At the HSE06 level, monoclinic Rb₂In₂SeS₃ (Pm) shows an energy of mixing ΔE_mix (reference states: RbInS₂ and RbInSe₂, both in space group R3̄m) of 7.099 meV atom⁻¹.